Computed values

| Formula | System | Functional | Remark | Result |
|---|---|---|---|---|
| interfacial Ti in the Rh(111)/Ta-TaN(0001) coincidence interface (Ta-terminated TaN, WC structure type) | area per solute 1.00 nm², supercell with 16:13 surface cells, rotation angle 13.9°, in-plane strains in TaN of 1.5% and 1.5% | r²SCAN | not checked against measurements; an idealized interface, with no sites tried inside the TaN; the host has moments that may be an artifact; the conductor would break within itself first | free-surface segregation energy from a substitutional site in bulk Rh (negative if bound) (solute on the Rh fracture surface) -0.31 eV |
| Co at the Σ11 (113)[1-10] symmetric tilt grain boundary of fcc Rh | one segregated atom for every 0.84 nm² of boundary | r²SCAN | not checked against measurements | free-surface segregation energy from a substitutional site in bulk Rh (negative if bound) (solute at its most stable site on either fracture surface) -0.23 eV |
| S at the Rh(111)/α-quartz SiO2(0001) coincidence interface with O-terminated SiO2 | area per solute 0.81 nm², supercell with 13:4 surface cells, rotation angle 13.9°, in-plane strains in SiO2 of -1.5% and -1.5% | r²SCAN | not checked against measurements; an idealized interface, with no sites tried inside the SiO2; the host has moments that may be an artifact; the fracture surfaces are metastable; the bare oxygen-rich face may have a lower form | free-surface segregation energy from a substitutional site in bulk Rh (negative if bound) (solute on the Rh fracture surface) -4.96 eV |